DFT-PBE gives ordered W0.5Mo0.5O3 in P4mm (remark: doubtful) a lattice parameter c of 4.065 Å. DFT-PBE predicts that ordered RuGe0.5Si0.5 in P2_1 has an average volume per atom of 14 A^3/atom. PET-MAD-S 1.6 (machine-learned potential) predicts that Ni3AgIn6 in P3m1 (-1.2% isotropic strain within the (11-20) plane) has an E_strain of 2.686 meV/atom and an average in-plane stress (tensile positive) of -2.014 GPa. DFT-PBE gives a two-dimensional (2D) nanosheet of ordered In0.5Ga0.5S (using the InGaSe2 cell parameters) an ionisation energy of 6.2 eV. MACE-MPA-0 (machine-learned potential) predicts that SnSiO4 in C2 (+3% biaxial strain in the (010) plane) has an average volume per atom of 20 A^3/atom. rev-vdW-DF2 predicts that Sn3Ge5Se7Te in Pm has a lattice parameter along the a axis of 8.899 Å, a length of lattice vector b of 4.042 Å, a lattice parameter c of 11.38 Å, a density ρ of 5.675 g/cc, a mean nearest-neighbour (NN) spacing of 2.649 Å and a β angle of the conventional unit cell of 90.30 deg. r2SCAN+D3(BJ)-ATM gives ordered Zr0.5Ti0.5S2 in P-3m1 an elastic stiffness c33 of 37.22 GPa, an elastic stiffness c44 of 10.79 GPa and a Poisson's ratio from the Hill-averaged bulk and shear moduli of 0.215. DFT-r2SCAN gives Fe5CdO8 in I-4m2 a magnetic moment per atom of 0.3 μB/atom. DFT (LDA) predicts that Au2Ni2Pd2InGe in P3m1 (pressurized to 6 GPa) (remark: doubtful) has a DOS near EF (about ±0.4 eV) of 0.750 states/eV per atom. DFT-PBE predicts that zinc-blende AlSb has a density ρ of 4.097 g/cc, a mean nearest-neighbour (NN) spacing of 2.695 Å, a lattice parameter along the a axis of 6.224 Å and a shortest distance between aluminum and a neighbouring atom of 2.695 Å. Experiment gives AlSb (F-43m) a density of 4.3 g/cm³ and a = 6.136 Å (sphalerite, 298 K). CHGNet 0.3.0 (machine-learned potential) predicts that GdCuSb2 in P4/nmm (-1% isotropic strain within the (100) plane) has an E_strain of 0.888 meV/atom and an average in-plane stress (tensile positive) of -0.632 GPa. DFT (LDA) gives B2NP in P-6m2 (remark: without LO-TO splitting) a highest Γ-point phonon frequency of 1378 cm-1. DFT-r2SCAN gives InGaNAs in P3m1 an average volume per atom of 19 A^3/atom. DFT (LDA) gives beta-MgCl2 (+1.5% biaxial strain in (0001), no Poisson relaxation) an average electron effective mass of 0.35 m_e. DFT-PBEsol predicts that B1-MoN in Fm-3m has a DOS near EF (about ±0.2 eV) of 0.808 states/eV per atom. DFT-r2SCAN gives SnSi3C2Ge2 in Pm an average volume per atom of 17 A^3/atom.